DFT results

At the r²SCAN+rVV10 level, one Cl2 molecule in amorphous GeSe2 (remark: not checked against measurements; a learned potential made the glass; for the intact gas, which may also react with the glass; in some cells the gas is partly an ion, which semilocal DFT favours) shows a dissolution energy at the most favourable site (referenced to the free gas, negative for binding, 5-cell median) of -0.60 eV and a median solution energy over 5 cells with zero-point correction (most favourable site in each, relative to the free gas, negative if bound) of -0.59 eV. According to r²SCAN+rVV10, one Kr atom in amorphous phase of HfAl2O5 (remark: not checked against measurements; a learned potential made the glass; in some cells counted from a lower form of the glass) has a dissolution energy at the most favourable site (referenced to the free gas, negative for binding, 5-cell median) of 1.73 eV and a median solution energy over 5 cells with zero-point correction (most favourable site in each, relative to the free gas, negative if bound) of 1.76 eV. According to PBE0-D3(BJ) on r²SCAN+rVV10 geometries, one triplet O2 molecule in amorphous phase of Hf2Si2O5N2 (remark: not checked against measurements; a learned potential made the glass; the search can miss sites where the gas takes an electron or reacts; in some cells the gas is partly an ion, which semilocal DFT favours, or some of the gas's spin passes to the glass) has a dissolution energy at the most favourable site (referenced to the free gas, negative for binding, 5-cell median) of 0.20 eV.